{"formula": "ordered AlP0.25As0.5Sb0.25", "sg": "Pmm2", "xc": "PBE+D3(BJ)", "remark": "doubtful: it includes the strain energy of another functional's geometry", "formation energy per atom [eV per atom]": -0.3}